First-principles data

According to transition-state theory with Eckart tunneling on CCSD(T)//ωB97X-D3(BJ), the gas-phase oxidative addition of H2O to Cu(acac) giving CuH(acac)(OH) (acac: acetylacetonate) (remark: the same calculation in ωB97M-V missed its lab check on rates; in ωB97M-V at 300 °C it's limited by the product's own Gibbs energy, so only an upper bound; a species has a lower, rearranged form; may be far slower at low pressure; its basis overbinds saddles with such heavy atoms, so the barrier is probably too low) has a log10(k_∞/cm³ molecule⁻¹ s⁻¹) at 100 °C of -24.3, a log10(k_∞/cm³ molecule⁻¹ s⁻¹) at 200 °C of -22.0, a log10(k_∞/cm³ molecule⁻¹ s⁻¹) at 300 °C of -20.4 and a log10(k_∞/cm³ molecule⁻¹ s⁻¹) at 400 °C of -19.3.
At the transition-state theory with Eckart tunneling on r2SCAN-D4//ωB97X-D3(BJ) level, the gas-phase abstraction Rh(C2H4)2(acac) + O → Rh(CH3C(O)CHC(CH2)O)(C2H4)2 + OH (acac: acetylacetonate) (remark: not checked against measurements) shows a log10(k_∞/cm³ molecule⁻¹ s⁻¹) at 100 °C of -9.3, a log10(k_∞/cm³ molecule⁻¹ s⁻¹) at 200 °C of -9.4, a log10(k_∞/cm³ molecule⁻¹ s⁻¹) at 300 °C of -9.7 and a log10(k_∞/cm³ molecule⁻¹ s⁻¹) at 400 °C of -9.9.